DFT results

Crystal, Case, Method, Remark, ¹⁷O quadrupole coupling C_Q (eQV_zz/h) [MHz], EFG tensor asymmetry
amorphous InGaZnO4 of low density (4.75 g/cm³), "O atom (bonded to 2 In and 1 Ga; 3.01 Å from the defect) at an O vacancy holding one H (charge +1; as H on metal; the missing O was bonded to 3 In; nearest metals In at 2.2 Å, In at 2.2 Å, In at 3.0 Å, Zn at 3.2 Å and In at 3.7 Å)", r2SCAN, such values missed their lab check; a learned potential made the glass, 4.97, 0.58